## Ni3Ir3Fe3VNb2 [No. 2]
r²SCAN results
remark: doubtful
energy of formation: -0.3 eV per atom

## SnSrS2 [No. 8]
LDA results
mean electron mass: 0.22 electron masses

## Ca5As8 [No. 12]
optPBE-vdW results
remark: doubtful
mean electron mass: 0.39 electron masses

## ScInN2 [Pmmn], -2% uniaxial strain along [001]
GGA-PBEsol results
remark: without LO-TO splitting
top optical phonon: 585 cm⁻¹

## TaBa2CsO5 [No. 71]
DD-RSH-CAM results
theoretical smallest direct gap: 6.079 eV

## GaAlSc6Si4 [No. 12], (001)-plane biaxial strain: -1.6%
r²SCAN results
density of states within about 0.4 eV of the Fermi level: 0.496 states/eV per atom
energy relative to the unstrained cell: 7.859 meV/atom
mean in-plane stress, positive in tension: -4.390 GPa

## Rh5Mg [No. 189]
r2SCAN+D3(BJ) results
volume: 14 Å³ per atom

## NiNbGe [No. 216], fixed NbNiSn cell
GGA-PBEsol results
density of states within about 0.2 eV of the Fermi level: 1.213 states/eV per atom
mean Fermi velocity: 2.466 10⁵ m/s
largest spin moment on one atom: 0.000 μB
Drude plasma energy (mean over directions): 3.743 eV
resistivity times mean free path, ρλ (mean over directions): 10.14 10⁻¹⁶ Ω m²

## GeSi5C5Sn [No. 156]
HSE results
lowest optical phonon at the zone centre (negative if imaginary): 70.09 cm⁻¹

## VBi2CuO6 [No. 12], fixed CuBi2MnO6 cell
HISS results
remark: doubtful: a control may not isolate what it is meant to, or may not be quite as described
theoretical band gap: 3.1 eV

## Bi2CeLi3 [No. 164]
GGA-PBEsol results
remark: without LO-TO splitting
top optical phonon: 368 cm⁻¹

## TiNaSe2 [No. 119]
GGA-PBEsol results
remark: without LO-TO splitting
top optical phonon: 319 cm⁻¹

## KRbS [No. 129]
r²SCAN results
energy of formation: -1.2 eV per atom

## FeCa2N2 [No. 12]
GGA-PBEsol results
remark: not the ground state
density of states within about 0.4 eV of the Fermi level: 0.373 states/eV per atom
spin polarisation near the Fermi level: -1.18 %
largest spin moment on one atom: 1.448 μB

## Al2B3N4As [Imm2]
HISS results
theoretical band gap: 1.8 eV

## C4N6 [No. 64], under an applied pressure of 6 GPa
rVV10 results
theoretical smallest direct gap: 1.017 eV